Within PBEsol on r2SCAN+rVV10 geometries, a capacitor at V = 0 (film: wurtzite AlN (0001), both electrodes: TiN (111) with Ti termination) (8 cation planes thick, rock-salt TiN strained to fit the film, abrupt single-domain model, with 1/3 N removed for each outermost cation at its top interface, polarized away from the top interface) (remark: not checked against measurements; includes any change in the interface's reconstruction) is found to have an energy change from the stoichiometric interface (relative to N2 at 0 K, uncorrected) of 3.46 eV per N removed.